Computed values

Q: What does r²SCAN+rVV10 give for one Kr atom in amorphous-phase TiSi2O6 (energetically preferred site in one glass model, centered 2.73 Å from the nearest atom of the unperturbed network, closest approach Kr–O at 2.98 Å, guest at rest) (remark: a learned potential made the glass; bonds of the glass change; counted from a lower form of the glass)?
A: The q_Bader(Kr) is 0.02 e, the maximum host-atom displacement is 0.77 Å and the ΔE_strain of the amorphous host is 0.13 eV.